At the r²SCAN+rVV10 level, monoclinic P21/c HfO2 doped with 3.12% C on the cation sites (stress-free, one quasi-random Hf31CO64 cell) shows an ECN(C) of 3.0, a mean C bond length of 1.284 Å, an ECN(Hf) of 6.7, a mean Hf bond length of 2.124 Å, an ECN(O) of 3.3 and a mean O bond length of 2.083 Å.